Co$_2$FeGeSi (Pmma) by PBEsol => average distance from Si to its 6 nearest neighbors 2.400 angstrom